| compound | case | functional | remark | vacuum level at the polarization's positive face minus that at its negative face [eV] |
|---|---|---|---|---|
| slab model of the orthorhombic Pca21 HfO2 (101) surface (free-standing, 5 cation layers) | c as the polar axis, unpassivated | PBEsol on r2SCAN+rVV10 geometries | not checked against measurements; it may have no barrier to the lower form; only metastable | -1.10 |
| slab model of the orthorhombic Pca21 ZrO2 (111) surface (free-standing, 5 cation layers) | polarization along c, H2O adsorbed on both sides, 4 per side per 46 Å² surface cell | LDA on r2SCAN+rVV10 geometries | not checked against measurements; some molecules are loosely bound and turn easily; sensitive to the arrangement of H | -2.94 |
| slab model of the orthorhombic Pca21 Hf0.5Zr0.5O2 (011) surface (free-standing, 8 cation layers) | polar axis c, Hf and Zr in alternate planes, at +1.5% biaxial strain, with 1 × (OH⁻ added on the positive face and H⁺ added on the negative face) per 39 Å² cell | LDA on r2SCAN+rVV10 geometries | not checked against measurements; sensitive to the arrangement of H | 1.26 |